Relaxed structures from a DFT study of these cases:
- interstitial He in NiAl (Pm-3m)
- a neutral Al vacancy in NiAl (Pm-3m); reconstructed, with one Ni atom moved from its own site to a site of Al
- He trapped at a vacancy of Al in NiAl (Pm-3m)
- a neutral Ni vacancy in NiAl (Pm-3m)
- He trapped at a vacancy of Ni in NiAl (Pm-3m)
- He migration by the interstitial mechanism in NiAl (Pm-3m)

They can include metastable forms, forms that only their symmetry keeps from distorting, and reference structures, such as a clean host or a free molecule. Many lattices were held, and may come from another functional. Learned potentials proposed many of the starting structures, and made any amorphous part.

A supercell (54 Al, 1 He and 54 Ni atoms), relaxed in r2SCAN:
109
Lattice="8.5857 0 8.5857 0 8.5857 8.5857 -8.5857 0 8.5857" pbc="T T T"
Ni 0.033 0.032 2.888
Al -1.442 1.426 4.3
Al 1.433 1.432 4.34
Ni -2.85 0.005 5.737
Ni 0.004 0.003 5.74
Ni -2.863 2.853 5.723
Ni -0.013 2.863 5.722
Al -4.287 1.426 7.144
Al -1.439 4.286 7.147
Al -1.423 1.437 7.162
Al 1.441 1.44 7.157
Al 4.292 1.43 7.152
Al 1.431 4.292 7.152
Ni -5.697 0.033 8.619
Ni -2.846 0.004 8.591
Ni 0.017 0.017 8.6
Ni -2.864 2.862 8.574
Ni -0.002 2.87 8.585
Ni 2.87 2.87 8.569
Ni -2.867 5.718 8.584
Ni -0.014 5.709 8.57
Al -7.355 1.229 9.817
Al -4.246 1.433 10.02
Al -1.426 1.439 10.025
Al 1.44 1.439 10.025
Al 4.283 1.428 10.014
Al 7.118 1.413 9.998
Al -4.287 4.298 9.989
Al -1.432 4.292 10.016
Al 1.428 4.282 10.014
Al 4.292 4.291 10.01
Al 1.414 7.117 9.998
Al -1.43 7.155 10.019
He -6.36 2.228 10.817
Ni 8.476 2.849 11.435
Ni 5.709 2.855 11.441
Ni -2.837 5.748 11.433
Ni -0.005 5.728 11.446
Ni 2.855 5.709 11.441
Ni 2.849 8.476 11.435
Ni -2.857 8.58 11.446
Ni -2.848 2.888 11.474
Ni -0.016 2.867 11.453
Ni 2.874 2.873 11.459
Ni -5.698 5.736 11.474
Ni -5.404 3.179 11.769
Al -4.287 1.399 12.883
Al -1.432 1.429 12.879
Al 1.428 1.427 12.869
Al 4.292 1.424 12.877
Al -7.186 4.297 12.883
Al -1.408 4.311 12.895
Al 1.425 4.291 12.877
Al 4.287 4.286 12.873
Al 7.141 4.29 12.875
Al 1.427 7.143 12.886
Al 4.29 7.141 12.875
Al -4.274 7.177 12.895
Al -1.417 7.168 12.879
Al -4.144 4.441 13.022
Ni -2.839 2.85 14.332
Ni -5.695 2.89 14.318
Ni -0.007 2.861 14.311
Ni 2.858 2.857 14.297
Ni -5.735 5.746 14.332
Ni 0.006 5.735 14.323
Ni 2.854 5.722 14.308
Ni 5.707 5.706 14.291
Ni 8.582 5.716 14.302
Ni -5.724 8.578 14.311
Ni 2.864 8.572 14.308
Ni 5.717 8.582 14.302
Ni -2.79 5.794 14.382
Al -1.432 1.434 15.739
Al 1.415 1.414 15.704
Al 1.427 4.298 15.73
Al 4.292 4.291 15.728
Al 4.286 7.146 15.733
Al 7.112 7.112 15.697
Al -7.152 7.153 15.739
Al 1.438 7.162 15.748
Al -4.275 4.31 15.762
Al -1.416 4.292 15.756
Al -4.293 7.169 15.756
Al -1.401 7.184 15.77
Ni 2.852 2.851 17.065
Ni 8.479 8.479 17.063
Ni -2.86 2.859 17.165
Ni 0.034 2.888 17.204
Ni -5.726 5.725 17.165
Ni -2.848 5.737 17.177
Ni 0.004 5.739 17.176
Ni 2.862 5.721 17.16
Ni 2.87 8.583 17.171
Ni 5.709 8.571 17.156
Al -1.442 4.299 18.598
Al 1.434 4.338 18.605
Al -4.286 7.143 18.598
Al -1.423 7.161 18.608
Al 1.44 7.159 18.611
Al 4.293 7.153 18.602
Ni -2.863 5.722 20.025
Ni -0.01 5.723 20.033
Ni -2.862 8.574 20.033
Ni -0.002 8.582 20.042
Ni 2.867 8.569 20.038
Al -1.438 7.147 21.458
Al 1.43 7.152 21.464
Ni -0.013 8.572 22.883

A supercell (54 Al, 1 He and 54 Ni atoms), relaxed in r2SCAN:
109
Lattice="8.5857 0 8.5857 0 8.5857 8.5857 -8.5857 0 8.5857" pbc="T T T"
Ni 0.03 0.045 2.862
Al -1.467 1.403 4.319
Al 1.429 1.321 4.404
Ni 0.025 2.863 5.673
Al -1.428 1.442 7.149
Al 4.291 1.44 7.149
Al -1.429 4.283 7.147
Al -4.296 1.44 7.159
Al 1.431 1.433 7.165
Al 1.432 4.291 7.162
Ni -5.751 2.86 8.633
Ni -2.849 2.861 8.581
Ni 0 2.864 8.581
Ni 2.863 2.861 8.581
Ni 5.712 2.861 8.582
Ni -0.004 5.724 8.579
Al -7.16 1.317 9.903
Al -4.26 1.404 9.99
Al -1.417 1.427 10.012
Al 1.43 1.433 10.018
Al 4.279 1.427 10.011
Al 7.121 1.404 9.991
Al -4.254 4.324 9.986
Al -1.417 4.297 10.011
Al 1.431 4.29 10.017
Al 4.278 4.297 10.01
Al 1.431 7.141 10.012
Al -1.427 7.16 10.023
Ni -5.754 0.042 11.448
He -7.124 2.838 11.433
Ni -2.803 2.862 11.448
Ni -0.009 2.863 11.448
Ni 2.87 2.863 11.447
Ni 5.665 2.862 11.447
Ni -5.748 5.68 11.447
Ni -2.845 5.734 11.446
Ni 0.001 5.729 11.446
Ni 2.858 5.729 11.446
Ni 5.71 5.731 11.445
Ni -5.373 2.876 11.454
Ni 8.254 2.866 11.451
Al -4.256 1.4 12.906
Al -1.417 1.425 12.883
Al 1.431 1.432 12.876
Al 4.278 1.426 12.882
Al -4.251 4.328 12.91
Al -1.416 4.298 12.883
Al 1.43 4.291 12.877
Al 4.278 4.298 12.883
Al 7.116 4.322 12.906
Al 1.431 7.143 12.881
Al -4.295 7.151 12.87
Al -1.427 7.161 12.87
Al 4.288 7.16 12.869
Al -7.154 4.396 12.979
Ni -5.745 2.861 14.261
Ni -2.849 2.861 14.313
Ni 0 2.862 14.313
Ni 2.862 2.862 14.312
Ni 5.71 2.861 14.312
Ni -2.848 5.732 14.317
Ni -0.005 5.728 14.315
Ni 2.866 5.726 14.315
Ni 5.711 5.731 14.314
Ni -5.696 5.757 14.342
Ni 8.558 5.754 14.34
Ni -5.719 8.582 14.313
Ni -2.873 8.581 14.314
Ni -0.033 8.554 14.347
Ni 2.894 8.555 14.345
Ni 5.736 8.578 14.315
Al -1.427 1.44 15.745
Al 1.43 1.43 15.729
Al -4.295 4.283 15.735
Al -1.428 4.284 15.745
Al 1.431 4.292 15.73
Al 4.29 4.283 15.745
Al -7.155 7.155 15.739
Al -4.279 7.155 15.739
Al -1.446 7.156 15.742
Al 1.431 7.156 15.74
Al 4.306 7.155 15.74
Al 7.141 7.153 15.738
Ni -0.031 5.757 17.138
Ni 2.89 5.755 17.136
Ni 8.553 8.549 17.135
Ni -5.693 8.554 17.137
Ni 0.026 2.864 17.218
Ni -5.719 5.726 17.164
Ni -2.874 5.731 17.166
Ni 5.735 5.731 17.164
Ni -2.852 8.58 17.167
Ni -0.005 8.584 17.166
Ni 2.867 8.583 17.167
Ni 5.713 8.58 17.166
Al 1.432 4.403 18.496
Al -1.468 4.321 18.575
Al -1.427 7.15 18.61
Al 4.29 7.15 18.609
Al -4.297 7.159 18.61
Al 1.431 7.167 18.599
Ni 0.026 5.678 20.032
Ni -2.849 8.578 20.03
Ni 0.001 8.579 20.033
Ni 2.861 8.58 20.031
Ni 5.711 8.579 20.032
Al -1.428 7.149 21.454
Al 1.432 7.165 21.465
Ni -0.005 8.582 22.897

A supercell (53 Al, 1 He and 54 Ni atoms), relaxed in r2SCAN:
108
Lattice="8.5857 0 8.5857 0 8.5857 8.5857 -8.5857 0 8.5857" pbc="T T T"
Ni -2.857 0.004 2.871
Al -1.373 1.432 4.294
Ni 1.438 1.433 4.291
Ni -2.855 0.012 5.712
Ni -2.858 2.855 5.718
Ni -0.011 2.876 5.732
Ni 2.887 2.887 5.785
Al 1.432 1.431 7.089
Al -4.288 1.425 7.151
Al -1.435 1.437 7.159
Al 4.299 1.424 7.162
Al -1.432 4.286 7.155
Al 1.424 4.3 7.162
Ni -8.581 0.004 8.592
Ni -5.734 0.021 8.607
Ni 0.013 0.013 8.576
Ni 2.854 0.005 8.579
Ni -2.878 2.864 8.603
Ni 0.006 2.854 8.578
Ni 2.856 2.857 8.563
Ni -2.858 5.727 8.584
Ni -0.001 5.722 8.589
Al -4.285 1.424 10.012
Al -1.424 1.425 10.012
Al 1.434 1.435 10.016
Al 4.288 1.434 10.019
Al 7.146 1.424 10.011
Al -4.296 4.29 10.022
Al -1.424 4.294 10.014
Al 1.434 4.289 10.018
Al 4.289 4.288 10.018
Al 1.424 7.147 10.011
Al -1.431 7.155 10.024
Al -7.154 1.432 10.106
Ni -0.019 2.864 11.446
Ni 2.866 2.867 11.445
Ni 8.517 2.888 11.427
Ni -2.878 5.707 11.446
Ni 2.887 8.518 11.426
Ni -0.01 8.575 11.441
Ni -2.881 0.021 11.46
He -5.732 2.851 11.458
Ni -2.83 2.853 11.459
Ni 5.739 2.856 11.455
Ni 0.005 5.729 11.456
Ni 2.856 5.74 11.455
Al -4.375 1.431 12.877
Al -1.428 1.426 12.886
Al 1.435 1.435 12.877
Al 4.288 1.434 12.877
Al -7.153 4.212 12.878
Al -4.286 4.301 12.886
Al -1.423 4.296 12.886
Al 1.433 4.29 12.877
Al 4.289 4.289 12.878
Al 7.146 4.301 12.887
Al -1.436 7.15 12.874
Al 4.3 7.145 12.886
Al -4.29 7.163 12.886
Al 1.432 7.214 12.881
Ni -2.865 0.002 14.306
Ni -2.879 2.853 14.291
Ni -0.003 2.86 14.315
Ni 2.865 2.865 14.336
Ni -8.582 5.721 14.306
Ni -5.732 5.706 14.291
Ni -2.855 5.731 14.317
Ni 0.012 5.73 14.298
Ni 2.854 5.728 14.305
Ni 5.722 5.722 14.311
Ni -5.726 8.583 14.315
Ni -0.018 8.568 14.323
Ni 2.878 8.573 14.32
Al -1.431 1.433 15.743
Al 1.424 1.425 15.741
Al -4.285 4.3 15.748
Al -1.427 4.286 15.739
Al 1.425 4.297 15.738
Al 4.295 4.295 15.738
Al -7.152 7.155 15.743
Al -4.299 7.16 15.739
Al -1.426 7.16 15.736
Al 1.437 7.151 15.745
Al 4.287 7.153 15.742
Al 7.158 7.157 15.741
Ni 2.853 2.853 17.146
Ni -2.859 2.862 17.169
Ni 0.02 2.85 17.193
Ni -5.723 5.726 17.169
Ni -2.859 5.727 17.172
Ni -0.006 5.731 17.165
Ni 2.864 5.708 17.189
Ni -2.855 8.58 17.164
Ni 5.722 8.585 17.175
Al -1.438 4.299 18.597
Al 1.423 4.3 18.598
Al -4.286 7.148 18.597
Al -1.426 7.16 18.608
Al 1.424 7.161 18.597
Al 4.295 7.161 18.6
Ni -2.859 5.727 20.031
Ni 0.021 5.704 20.045
Ni 2.854 5.756 20.043
Ni -0.003 8.582 20.036
Ni 2.864 8.566 20.031
Al -1.431 7.155 21.461
Al 1.426 7.158 21.471
Ni -0.001 8.584 22.895

A supercell (54 Al, 1 He and 53 Ni atoms), relaxed in r2SCAN:
108
Lattice="8.5857 0 8.5857 0 8.5857 8.5857 -8.5857 0 8.5857" pbc="T T T"
Ni -2.85 0.002 2.851
Ni 0.001 0.001 2.902
Ni 2.851 0.001 2.851
Ni 0.001 2.85 2.852
Al -1.437 1.438 4.299
Al 1.439 1.438 4.299
Ni -5.736 0.001 5.736
Ni -2.862 0 5.724
Ni 0.001 0.001 5.698
Ni 2.864 0.001 5.723
Ni 5.736 0 5.737
Ni -2.86 2.861 5.726
Ni 0.001 2.864 5.724
Ni 2.862 2.861 5.726
Ni 0.001 5.736 5.737
Al -4.287 1.438 7.149
Al 4.288 1.438 7.149
Al -1.437 4.288 7.149
Al 1.439 4.287 7.148
Al -1.427 1.428 7.158
Al 1.428 1.428 7.158
Ni -5.681 0 8.587
Ni -2.883 0.001 8.586
Ni 0.001 0.002 8.586
Ni 2.884 0.001 8.586
Ni 5.681 0.001 8.586
Ni 5.737 2.85 8.586
Ni -5.735 2.851 8.586
Ni -2.863 2.864 8.586
Ni 0.001 2.885 8.586
Ni 2.864 2.864 8.586
Ni -2.849 5.738 8.586
Ni 0 5.681 8.585
Ni 2.85 5.736 8.587
He -0.001 8.582 8.587
Al -7.151 1.434 10.018
Al -4.286 1.438 10.023
Al -1.426 1.428 10.014
Al 1.428 1.428 10.014
Al 4.287 1.438 10.023
Al 7.152 1.435 10.019
Al -4.292 4.294 10.011
Al -1.437 4.288 10.023
Al 1.438 4.287 10.023
Al 4.294 4.293 10.012
Al -1.433 7.153 10.018
Al 1.435 7.152 10.019
Ni -2.862 0.001 11.448
Ni 2.863 0.001 11.449
Ni -2.86 2.861 11.447
Ni 0 2.865 11.448
Ni 2.862 2.861 11.447
Ni 0 5.736 11.434
Ni 0.001 0.001 11.475
Ni -5.718 2.867 11.452
Ni 5.72 2.866 11.452
Ni -2.866 5.72 11.451
Ni 2.867 5.719 11.452
Al -4.292 1.427 12.879
Al -1.437 1.438 12.874
Al 1.438 1.438 12.873
Al 4.293 1.427 12.879
Al -7.158 4.294 12.879
Al -4.292 4.294 12.879
Al -1.426 4.294 12.879
Al 1.427 4.294 12.879
Al 4.294 4.294 12.879
Al 7.16 4.294 12.879
Al -1.436 7.149 12.884
Al 1.438 7.149 12.884
Al -4.292 7.16 12.879
Al 4.293 7.16 12.879
Ni 0 0.002 14.27
Ni -2.865 2.867 14.306
Ni 0 2.851 14.321
Ni 2.866 2.866 14.306
Ni -5.719 5.72 14.307
Ni -2.86 5.726 14.312
Ni 0.001 5.722 14.31
Ni 2.861 5.726 14.311
Ni 5.719 5.72 14.306
Al -1.433 1.435 15.739
Al 1.434 1.435 15.739
Al -4.292 4.294 15.746
Al -1.436 4.299 15.735
Al 1.438 4.299 15.735
Al 4.293 4.294 15.747
Al -4.286 7.149 15.735
Al 4.287 7.149 15.734
Al -7.15 7.153 15.74
Al -1.426 7.159 15.744
Al 1.428 7.159 15.744
Al 7.152 7.153 15.738
Ni 0.002 2.902 17.172
Ni -2.861 5.723 17.172
Ni 0.001 5.702 17.172
Ni 2.863 5.723 17.172
Al -1.436 4.298 18.609
Al 1.438 4.299 18.609
Al -4.287 7.149 18.609
Al 4.287 7.149 18.609
Al -1.426 7.16 18.6
Al 1.427 7.16 18.6
Ni -2.859 5.726 20.032
Ni 0.001 5.723 20.034
Ni 2.861 5.726 20.032
Al -1.437 7.149 21.46
Al 1.438 7.149 21.459
